Computed values

At the ωB97X-D3(BJ) level, the transition state of the gas-phase ligand metathesis of ZrH2F2 with SiH4 yielding ZrH3F and SiH3F (along the singlet reaction coordinate) shows a r(Zr–F) for the bond being broken of 2.19 angstrom, a Zr–F Mayer BO (bond being broken) of 0.34, a r(Si–H) for the bond being broken of 1.68 angstrom, a Si–H Mayer BO (bond being broken) of 0.53, a distance between the Zr and H atoms of the bond being made of 1.98 angstrom and a Mayer bond order (MBO) of the Zr–H bond being formed of 0.41.

At the ωB97X-D3(BJ) level, the exchange reaction ZrF4(g) + Al(N(CH3)2)3(g) → Zr(N(CH3)2)F3(g) + Al(N(CH3)2)2F(g) shows a length of the reacting Zr–F bond in the first reactant of 1.90 angstrom, a Mayer bond order (MBO) of the reactive Zr–F bond in the first reactant of 0.92, a Hirshfeld partial charge on the Zr atom of the first reactant of 1.06 e, a R_Al–N (reacting bond in reactant 2) of 1.78 angstrom, an Al-N Mayer BO (reacting bond, reactant 2) of 1.11 and a Hirshfeld charge at the Al center of the second reactant of 0.58 e.